First-principles data

Calculations on F-43m 3C-SiC with Sn impurities filling 3.7% of the C sites (N_Sn = 1.8×10²¹ cm⁻³) (periodic neutral impurities, r2SCAN lattice of the undoped host, spin-orbit coupling neglected) with HSE06 on r2SCAN geometries (remark: not checked against measurements; the valence band edge is ill-defined) yield a computed mean energy of the Sn p level in the gap (above the valence band edge) of 1.24 eV, a computed bottom of the Sn p level in the gap (above the valence band edge) of 1.04 eV, a computed top of the Sn p level in the gap (above the valence band edge) of 1.54 eV, an electron occupancy of the Sn p-derived defect level in the gap of 100 % and a share on Sn of the Sn p level in the gap of 33 %. Calculations on CH$_{4}$ adsorbed on the Si-terminated CoSi$_{2}$(111) surface with r2SCAN+rVV10//rev-vdW-DF2 (remark: the same calculation in rev-vdW-DF2 missed its lab check) yield an E$_{ads}$ (negative if bound) of -0.12 eV. Calculations on the third intermediate in the aqueous cleavage of the Si-N bond of Si(OSiH3)2(OH)-NHSiH3 (a cluster model of silicon oxynitride) by F⁻ (3 further explicit waters, etchant at 1 mol/L, associative path; at this point: adduct) with ωB97M-V/SMD//B3LYP-D4 yield a WBI of the Si–N bond to the leaving group of 0.34, an IAO charge on the central Si atom of 1.85 e, an IAO partial charge of the leaving nitrogen atom of -0.94 e and a new-bond Si–F Wiberg index of 0.48. Calculations on the formation of Co(NH$_{2}$)$_{2}$(CO)$_{3}$ from Co(CO)$_{3}$ and N$_{2}$H$_{4}$ by gas-phase oxidative addition with r2SCAN-D4//ωB97X-D3(BJ) (remark: the same calculation in ωB97M-V missed its lab check on activation energies) yield an enthalpy of the doublet transition state relative to the separated reactants at 298 K of 24.2 kJ/mol. With r2SCAN, we obtain for SiGe (F-43m) at a substitutional P doping level of 8.7×10²⁰ cm⁻³ (Si-site dopant fraction x = 3.7%) (neutral dopants arranged periodically in an ordered alloy, fixed undoped r2SCAN cell, without spin-orbit interaction) (remark: not checked against measurements) a Fermi energy above the conduction band edge for jellium doping of the pure host to the same electron density of 0.260 eV. With harmonic transition-state theory on r2SCAN+rVV10//rev-vdW-DF2, we obtain for the reaction CH3CH(CH3)NCHCNC(CH2)CH2* → CH3CH(CH2)NCHCNC(CH2)CH2* + H* on Ni(111) (remark: the same calculation in rev-vdW-DF2 missed its lab check on barriers; its magnetic state may differ from rev-vdW-DF2's) a log₁₀ of the forward rate constant k$_{f}$ (s⁻¹) at 200 °C of 5.9, a log₁₀ of the forward rate constant k$_{f}$ (s⁻¹) at 300 °C of 7.0, a log₁₀ of the forward rate constant k$_{f}$ (s⁻¹) at 400 °C of 7.9 and a log10 of the reverse reaction rate per site in s⁻¹ at unit coverages and 300 °C of 6.5. With r2SCAN, we obtain for a Ga atom (neighbours O at 1.83, 1.87, 1.90 and 1.91 Å; nearest metal Ga at 2.91 Å; 1.85 Å from the defect) at an O vacancy (charge +1; the missing O was bonded to 3 Ga; nearest metals Ga at 1.7 Å, Ga at 1.9 Å, Ga at 2.1 Å, Ga at 2.8 Å and Zn at 3.1 Å) in amorphous GaZnO_x (Ga/Zn = 5/1) (remark: a learned potential made the glass; this form is never the stable one in HSE06) a N$_{s}$↑ − N$_{s}$↓ in the atom's PAW sphere of 0.012 electrons, a l = 1 projected spin population in the atom's PAW augmentation sphere of 0.020 electrons and an atomic d spin population ρ$_{d}$ within the PAW radius of 0.013 electrons. Calculations on a free-standing (001) film of 6 cation layers cut from tetragonal (P42/nmc) HfO2 (indexed on a 3.6 × 3.6 × 5.2 Å cell, at -3% biaxial strain, bare) with r2SCAN+rVV10 (remark: not checked against measurements) yield a mean cation–O bond length for 2-coordinate O at the surface of 1.99 Å and a mean cation–O bond length for 4-coordinate O at the surface of 2.20 Å. Calculations on Al(CH$_{3}$CH(CH$_{2}$)CH$_{3}$)2Br* on Al-terminated Al$_{3}$Ti(110) with optB88-vdW//rev-vdW-DF2 (remark: the same calculation in rev-vdW-DF2 missed its lab check; some starts fell apart, so it may be short-lived) yield an E$_{ads}$ (negative if bound) of -1.44 eV and a formation energy relative to Al(s), HBr(g), CH$_{4}$(g) and H$_{2}$(g) of 2.34 eV. With PBE0-D3(BJ), we obtain for gaseous InCl2(NHMe) an In-Cl bond distance, center to ligand of 2.308 Å, an In-N bond distance, center to ligand of 1.987 Å, an intrinsic atomic orbital charge on the central In of 1.05 e and a QTAIM charge on the central In of 1.62 e. Calculations on a Zn atom (bonded to 3 O; to 4 O without the defect; 2.60 Å from the defect) at an O vacancy (charge 0; the missing O was bonded to 1 Ga and 3 Zn; nearest metals Ga at 1.5 Å, Zn at 1.5 Å, Zn at 2.6 Å, Zn at 2.7 Å and Ga at 3.6 Å) in amorphous InGaZnO$_{4}$ (a-InGaZnO$_{4}$) with HSE06 on r2SCAN geometries (remark: such values missed their lab check; a learned potential made the glass) yield a C_Q (e²qQ/h) of ⁶⁷Zn of 47.2 MHz. Calculations on an O atom (of a hydroxyl; neighbours Ga at 1.94 Å (which has 5 O), In at 2.09 Å (5 O); H at 0.987 Å; 0.99 Å from the defect) at interstitial H (charge +1; as a hydroxyl; nearest metals Ga at 2.4 Å, Ga at 2.6 Å, In at 2.6 Å, Ga at 2.8 Å and Ga at 2.9 Å) in amorphous InGaZnO_x (In/Ga/Zn molar ratio 1/4/1) with HSE06 ΔSCF on r2SCAN geometries (remark: a learned potential made the glass; includes a lasting rearrangement of the glass; without the cell's charged background, about 0.2 eV higher per unit of positive charge) yield a ΔBE(O 1s) relative to the O mean in the defect-free film of 0.84 eV. With r2SCAN, we obtain for a neutral Hf vacancy in HfB2 (space group P6/mmm) (remark: not checked against measurements; may not be converged with the cell's size) a formation energy with μ_Hf = E$_{bulk}$(Hf) of 4.62 eV. With RPBE//r2SCAN+rVV10, we obtain for initially bare cubic TaN(100), after replacing 1.3 N per nm² by O (0.77 nm² cell) (remark: a rebuilt layer, which a real surface needn't reach; r2SCAN+rVV10's magnetism here may be an artefact; the starting surface has a lower form) a work function (WF) of 3.76 eV and a change in work function from the unmodified surface of 0.81 eV. Calculations on Ga(NMe2)3 adsorbed on hydroxylated wurtzite ZnO(10-10), with 3.0 terminal OH, 3.0 bridging OH and 3.0 H2O per nm² (coverage 0.75 per nm², reacted: GaC6H19N3 (with H from the surface, on O)) with RPBE-D3//r2SCAN+rVV10 (remark: not checked against measurements; counts from the monomer, though the vapour can be largely dimers; other products may be lower) yield a reaction energy for chemisorption from the gas, with reaction at the surface (negative = exothermic) of -2.14 eV. Calculations on As on Si's site next to interstitial F in diamond cubic Si (space group Fd-3m) (charge +1, spin 1/2, about Cs symmetry, nucleus: Si with 4 Si at 2.34 to 2.35 Å, 5.59 Å from the atom with the most spin) with HSE06 (remark: this charge is never the stable one; probably depends on the cell's size; the isotropic part lacks core polarization) yield a ²⁹Si isotropic hyperfine coupling constant of -19.6 MHz and an anisotropic part b of the silicon-29 hyperfine interaction (where A∥ = a + 2b) of -1.15 MHz. Calculations on a W atom (in C4O4W; bonded to 4 C, and to 4 Ru of the surface) of the adsorbed product of the step W(CO)5* → W(CO)4* + CO* (earlier: W(CO)6 dissociates at its bond to CO) on pristine Ru(0001) (adsorbed at a surface density of 0.99 × 10¹⁴ per cm²) with r2SCAN ΔSCF on r2SCAN+rVV10 geometries (remark: its lab check passed, but had no case like this; its calibration, in a metal, may not carry over; the product may have lower forms; less sure for a transition metal in a compound) yield an E$_{B}$(W 4f7/2) (E$_{F}$ = 0, calibrated to one experimental line) of 30.93 eV. With r2SCAN-D4//ωB97X-D3(BJ), we obtain for the gas-phase dissociative ionization e⁻ + Ta(iPr)F4 → TaF4 + iPr⁺ + 2 e⁻ (remark: not checked against measurements) a 0 K thermochemical threshold energy of 9.99 eV. Calculations on a parallel bilayer of H-MoTe2 in AbA AbA stacking (-1% in-plane biaxial strain, sites labeled bottom to top, uppercase for anions and lowercase for cations) with rev-vdW-DF2 (remark: not checked against measurements; sensitive to the choice of valence shells) yield a stacking energy relative to AbA BcB of 87.69 meV per unit cell and a vdW gap d$_{vdW}$ (atomic plane to atomic plane) of 4.172 Å. With PBE0-D3(BJ)/SMD//B3LYP-D4, we obtain for the aqueous-phase hydrolysis of the Si-N linkage by water in the Si(CH$_{3}$)$_{2}$(NH$_{2}$)-NHSiH$_{3}$ cluster representing SiCN (neat H₂O, direct path not via an adduct, 3 added explicit H₂O) (remark: this method missed its lab check; the change with temperature is unreliable; a lower path may exist; ωB97M-V's Si-N barriers are far below those from measured etch rates) a log10 of the Eyring rate constant per bond (s⁻¹) in pure water at 80 °C of -5.9 and a log10 of the Eyring rate constant per bond (s⁻¹) in pure water at 160 °C of -4.0. Calculations on an O atom (bonded to 1 In and 2 Ga; 3.50 Å from the defect) at interstitial H (charge -1; as a hydroxyl; nearest metals Zn at 2.4 Å, Zn at 2.5 Å, In at 2.8 Å, In at 2.9 Å and In at 2.9 Å) in amorphous InGaZnO_x (In/Ga/Zn molar ratio 2/2/1) with LAK on r2SCAN geometries (remark: such values missed their lab check; a learned potential made the glass; metals trap two of the electrons, and in HSE06 such forms are almost never as stable as charge +1; includes a lasting rearrangement of the glass) yield a ¹⁷O quadrupole coupling constant (C_Q) of 4.26 MHz. Calculations on monoclinic (P21/c) HfO2 with Ce on 12.5% of the cation sites, with the dopants clustered on neighbouring sites (stress-free, Hf28Ce4O64 cell) with r2SCAN yield a short lattice constant of the pseudocubic cell of 5.180 Å, a middle pseudocubic lattice parameter of 5.213 Å and a longest pseudocubic lattice parameter of 5.363 Å. With one-shot HSE06 on r2SCAN+rVV10 orbitals and geometries, we obtain for a free-standing (010) slab of monoclinic (P21/c) ZrO$_{2}$ with 5 cation layers (clean slab) (remark: this method missed its lab check; it may have no barrier to the lower form; only metastable; the k-mesh can miss a band edge) a bulk-referenced IP of the surface with the higher vacuum energy of 8.83 eV and an IP (bulk VBM, lower-vacuum-level side) of 8.68 eV. Calculations on a vacancy of Ge in rutile GeO2 (space group P42/mnm) (charge -2, spin 1, about Ci symmetry, nucleus: Ge with 6 O at 1.87 to 1.94 Å, 3.27 Å from the atom with the most spin, mean of 2 alike) with HSE06 (remark: the isotropic part lacks core polarization) yield a ⁷³Ge isotropic HF parameter a of 0.68 MHz and a ⁷³Ge dipolar hyperfine constant T (A∥ = a$_{iso}$ + 2T) of -0.04 MHz. Calculations on an O atom (bonded to 1 In, 1 Ga and 1 Zn at 1.83 to 2.08 Å) in amorphous InGaZnO_x (In/Ga/Zn molar ratio 1/3/2) (defect-free quenched configuration #4) with HSE06 on r2SCAN geometries (remark: such values missed their lab check; a learned potential made the glass) yield a ¹⁷O quadrupole coupling constant (C_Q) of 4.57 MHz. With LAK on r2SCAN geometries, we obtain for a Ga atom (neighbours O at 1.89, 1.91, 1.91, 1.93 and 2.08 Å; nearest metal Ga at 2.81 Å; 4.93 Å from the defect) at an O vacancy (charge +1; the missing O was bonded to 1 In, 1 Ga and 1 Zn; nearest metals Ga at 1.9 Å, Zn at 2.3 Å, In at 2.5 Å, Ga at 3.2 Å and Zn at 3.2 Å) in amorphous InGaZnO_x (In/Ga/Zn molar ratio 1/2/1) (remark: not checked against measurements; a learned potential made the glass; the isotropic part lacks core polarization; this form is never the stable one in HSE06) an isotropic component of the ⁶⁹Ga hyperfine coupling tensor of 89.0 MHz, a principal hyperfine parameter A$_{ii}$(⁶⁹Ga), smallest by absolute value of 86.0 MHz, a gallium-69 principal hyperfine parameter A of intermediate magnitude of 86.0 MHz and a principal ⁶⁹Ga hyperfine coupling constant of largest magnitude of 96.0 MHz. With harmonic transition-state theory on rev-vdW-DF2, we obtain for the reaction Ta(N(CH3)2)* → Ta(CH3NCH2)* + H* on Al-terminated Al3Ta(110) (remark: this method missed its lab check on barriers; the barrier may be too low, as DFT didn't follow the whole path) a log₁₀ of the forward rate constant k$_{f}$ (s⁻¹) at 200 °C of 8.7, a log₁₀ of the forward rate constant k$_{f}$ (s⁻¹) at 300 °C of 9.1, a log₁₀ of the forward rate constant k$_{f}$ (s⁻¹) at 400 °C of 9.5 and a log10 of the reverse reaction rate per site in s⁻¹ at unit coverages and 300 °C of 11.4. Calculations on a C atom (in CHO2; bonded to H and 2 O) of reacted HCOOH (split into CHO2 (on Al) and H (on O)) on non-crystalline Al$_{2}$O$_{3}$ carrying 7.2 OH per nm² of surface (adsorbed at a surface density of 0.90 × 10¹⁴ per cm²) with PBEsol ΔSCF on r2SCAN+rVV10 geometries (remark: one small patch, and a learned potential made the glass; the surface is metastable, as it has a lower form; other products may be lower; less sure, as electrons probably drifted into a level that the hole pulls down) yield a C 1s binding energy (referenced to the vacuum level of the adsorbate-free surface, calibrated to one measured line) of 293.98 eV. With B2GP-PLYP-D3(BJ)//ωB97X-D3(BJ), we obtain for the gas-phase dissociative ionization e⁻ + BCl(PH3) → BCl⁺ + PH3 + 2 e⁻ (remark: not checked against measurements; a ground state's spin is unsure; the neutral has a lower form) a 0 K thermochemical threshold energy of 9.78 eV. With RPBE-D3//r2SCAN+rVV10, we obtain for N$_{2}$O on amorphous SiO$_{2}$ with 4.1 OH/nm² (associative (non-dissociative) adsorption at 0.69 nm⁻²) (remark: the same calculation in r2SCAN+rVV10 missed its lab check; one small patch, and a learned potential made the glass; the surface is metastable, as it has a lower form) an adsorption energy E$_{ads}$ (negative = exothermic) of -0.34 eV. With r2SCAN+rVV10, we obtain for Ce-doped Pbcn HfO$_{2}$ (6.25 cat.% Ce) (on a (001) polar-phase template at 0% epitaxial strain, in its own energetically favored orientation, one Hf$_{30}$Ce$_{2}$O$_{64}$ quasirandom configuration) (remark: not checked against measurements) a short lattice constant of the pseudocubic cell of 5.046 Å, a middle pseudocubic lattice parameter of 5.252 Å and a longest pseudocubic lattice parameter of 5.612 Å. Calculations on the surface reaction CH$_{3}$CHCH$_{2}$_ads → CH$_{2}$CHCH$_{2}$_ads + H_ads on Ir(211) with 3.7 × 10¹⁴ cm⁻² of preadsorbed O (periodic surface cell of 1.09 square nanometres) with r2SCAN+rVV10//rev-vdW-DF2 (remark: not checked against measurements) yield a reaction energy with each species adsorbed separately of -0.43 eV.